With HSE06-D3(BJ)//r2SCAN+rVV10 with a ωB97M-V cluster correction, we obtain for the etch step (*Ge)SiH2Cl + HF(g) → *GeH + SiH2ClF(g) (HF breaking the last Si-Ge back bond) on Ge(111):H (1 H per top Ge) (simulation cell of 1.25 nm²) (remark: r2SCAN+rVV10 missed its lab check on barriers) an activation barrier (from the adsorbed state) of 1.68 eV, a transition-state energy (relative to the separated reactants) of 1.48 eV and a reverse barrier (from the adsorbed products) of 2.63 eV.
Calculations on MoO2I2* → MoOI2* + O* on Mo(110) precovered with 5.3 I/nm² (in-plane cell area 1.12 nm²) with harmonic transition-state theory on rev-vdW-DF2 (remark: this method missed its lab check on clean surfaces' barriers; the layer rearranges into a higher form than its reference, and a lower one may exist; the barrier may be too high, as the path starts above the reactants' lowest state; may be too fast, as any rise to the separated fragments isn't counted) yield a log10 of the forward rate constant in s⁻¹ (200 °C) of 1.9, a log10 of the forward rate constant in s⁻¹ (300 °C) of 3.8 and a log10 of the forward rate constant in s⁻¹ (400 °C) of 5.1.
Calculations on an ordered monolayer of the thiol C10H5F17S (R-SH → RS* + H*, R = 1H,1H,2H,2H-perfluorodecyl, H* on a surface anion) on bare rutile SnO2(110) (1.86 molecules per nm², 2 per cell) with optB88-vdW on rev-vdW-DF2 geometries (remark: not checked against measurements; sensitive to the slab's thickness) yield a reaction energy per molecule (from the uncoated surface and the gas, negative if favourable) of -3.12 eV.
With r2SCAN+rVV10, we obtain for polar Pca2₁ Hf0.5Zr0.5O2 containing Ba on 3.12% of cation sites together with compensating O-site vacancies on 1.56% of O sites ((111) film, equibiaxial strain +1%, one SQS realization (Zr16Hf15BaO63), lowest unconstrained path found for polarization switching in 32 f.u.) (remark: not checked against measurements; the saddle is unconfirmed) a switching barrier of 40.9 meV per formula unit.
With DD-r2SCAN, we obtain for the (O_i–Nb_Hf) defect complex in baddeleyite-type HfO2 (most favourable atomic arrangement for each defect charge) (remark: not checked against measurements) a relaxation volume (charge -1, Fermi level at the valence band top) of -1.2 Å³, a relaxation volume (charge -1, Fermi level at the conduction band bottom) of -2.5 Å³, a slope of the formation energy with tensile biaxial strain in the (001) plane (charge -1, Fermi level at the valence band top) of 114 meV/% and a slope of the formation energy with tensile strain under uniaxial stress along [100] (charge -1, Fermi level at the valence band top) of 46 meV/%.
With DFT-r2SCAN, we obtain for a Ga atom (bonded to 4 O; 2.41 Å from the defect) at interstitial H (charge +1; as a hydroxyl; nearest metals Zn at 2.3 Å, Zn at 2.3 Å, Ga at 2.4 Å, Zn at 2.5 Å and Ga at 3.0 Å) in amorphous Ga-Zn mixed oxide with a molar Ga-to-Zn ratio of 1:1 (remark: such values missed their lab check; a learned potential made the glass) a quadrupole coupling C_Q of ⁷¹Ga of 19.4 MHz and a field-gradient asymmetry η of 0.88.
Calculations on Li migration by the interstitial mechanism in TiSi2 (Cmcm) (axes a < c < b) with PBEsol on r2SCAN geometries (remark: not checked against measurements) yield a migration barrier (within the (010) plane) of 2.24 eV, a migration barrier (in all three dimensions) of 2.81 eV and a solution energy at the highest saddle (against bulk Li) of 4.30 eV.
Calculations on the (H_i–Zr_La) defect complex in A-La2O3 (charge +1, spin 1/2, about C1 symmetry, nucleus: La with 7 O at 2.33 to 2.87 Å and 1 H at 2.69 Å, 2.69 Å from the atom with the most spin) with r2SCAN on HSE06 geometries (remark: hardly checked against measurements for such a metal; this charge is never the stable one; the isotropic part lacks core polarization) yield an isotropic ¹³⁹La hyperfine coupling a of 29.5 MHz and an axial ¹³⁹La hyperfine coupling b (A∥ = a + 2b) of 6.92 MHz.